| Formula | Space group | System | Theory | Surface energy [J/m²] |
|---|---|---|---|---|
| C4H5LiO2(20-1) surface | No. 15 | terminated by H (out of H3CO), with HC, H, C, H2CO (out of H3CO) and LiC beneath | r2SCAN+rVV10 | 0.18 |
| hexagonal strontium nickelate(10-12) surface | - | terminated by 2 O, with SrO beneath | r2SCAN+U | 1.75 |
| Hg2BeTe3(110) surface | No. 36 | Te-terminated, with HgBeTe beneath | r2SCAN+rVV10 | 0.32 |
| ScTaN2(10-10) surface | No. 194 | terminated by Ta (out of TaN2), with 2 N (out of TaN2) and 2 Sc beneath | r2SCAN | 2.42 |
| BaAuSb(10-10) surface | No. 194 | terminated by a half layer of Ba, with AuSb beneath | r2SCAN+rVV10 | 1.02 |
| iridium trifluoride (IrF3) | No. 167 | (10-10) surface, IrF3-terminated, with IrF3 beneath | r2SCAN | 1.62 |
| InSiSe3(10-12) surface | No. 162 | Se-terminated, with Se, InSi, Se and Se beneath | r2SCAN+rVV10 | 0.35 |
| C16H17ClO2Sn | Cc | (010) surface, ending in H over H (out of HC), C2Cl (out of HC4Cl), H (out of H2C), C (out of HC2), HC, HC, HC (out of HC2), HC (out of H2C), O, H, HC2 (out of HC4Cl), H3C, C (out of HC), H and Sn | r2SCAN+rVV10 | 0.12 |
| TaSiAs | P4/nmm | (001) surface, ending in As over Ta | r2SCAN | 0.93 |
| GdTa3O9 | P21/m | (10-1) surface, ending in Gd over 2 O | r2SCAN | 1.20 |
| Co2P-type MnFeP(100) surface | - | Mn-terminated, with Fe beneath | r2SCAN | 1.83 |
| MgZnCoF6(11-20) surface | No. 163 | terminated by 3 F, with MgZnCo beneath | r2SCAN+U | 0.69 |
| Np(P2S6)2(100) surface | No. 88 | PS-terminated, with S beneath | r2SCAN | 0.13 |
| calcium iridate (CaIrO3) | No. 62 | (100) surface, terminated by 2 O, with Ca beneath | r2SCAN | 1.54 |
| K8Na3Tl13(01-12) surface | No. 166 | terminated by a half layer of Na, with K beneath | r2SCAN | 0.33 |
| HoNiAl2(001) surface | No. 63 | Al-terminated, with HoNi beneath | r2SCAN | 1.89 |
| chalcopyrite copper indium sulfide(110) surface | No. 122 | S-terminated, with CuIn beneath | r2SCAN | 0.52 |
| PrOs4B4(100) surface | No. 86 | B-terminated, with B and Os beneath | r2SCAN | 2.46 |
| Ba2Cu3O4Cl2 | I4/mmm | (101) surface, ending in half a plane of Cu over Ba | r2SCAN | 0.86 |
| YMoN3 | C2/c | (010) surface, ending in 2 N over Y | r2SCAN | 1.14 |
| Sc6Sb5Se(131) surface | No. 12 | Sc6Sb5Se-terminated, with Sc6Sb5Se beneath | r2SCAN | 0.54 |
| ScTiN2(110) surface | No. 123 | ScTiN2-terminated, with ScTiN2 beneath | r2SCAN | 1.30 |
| Pr2Co2I(0001) surface | No. 194 | terminated by a half layer of I, with Pr beneath | r2SCAN+rVV10 | 0.56 |
| Mg2Si | Pnma | (001) surface, ending in Mg over Si | r2SCAN | 0.81 |
| Sc4AsTe3(110) surface | No. 65 | terminated by a half layer of Te, with 2 Sc beneath | r2SCAN | 0.84 |
| BiMoO4F | C2/m | (11-1) surface, ending in O over Mo, O and 2 O | r2SCAN | 0.36 |
| calcium zirconium phosphate (CaZr4(PO4)6) | No. 148 | (0001) surface, Zr-terminated, with 3 O beneath | r2SCAN | 0.92 |
| Fe7Co(101) surface | No. 123 | terminated by a half layer of Fe, with 2 Fe and FeCo beneath | r2SCAN | 2.75 |
| Ag2MgF8(010) surface | No. 14 | F-terminated, with a half layer of F, AgF, a half layer of F and Mg beneath | r2SCAN | 0.31 |
| ilmenite-type manganese metagermanate(01-12) surface | - | O-terminated, with O and Mn beneath | r2SCAN+U | 1.20 |
| Ba3BiO | Pm-3m | (100) surface, ending in half a plane of Ba2O over BaBi | r2SCAN+rVV10 | 0.57 |
| AgAlGe2O6(110) surface | No. 15 | terminated by a half layer of O, with a half layer of O and Ag beneath | r2SCAN | 1.13 |